formula & system & functional & remark & adsorption energy (negative if bound) [eV] \\
\hline
H$_{2}$O$_{2}$ adsorbed on the clean, buckled-dimer Si(100)-p(2×2) surface & molecularly adsorbed at 0.85 per nm² & rev-vdW-DF2//r²SCAN+rVV10 & the same calculation in r2SCAN+rVV10 missed its lab check; at best metastable, as a reacted form is lower in r2SCAN+rVV10 & -0.92 \\